Simulation summary

Ge1 Ni1 Ta1 [Imm2] by DFT (r2SCAN) → volume per atom 14.1 Å^3/atom
ScMnPt2 [P4/mmm] by DFT (PBEsol) → bulk modulus K 181 GPa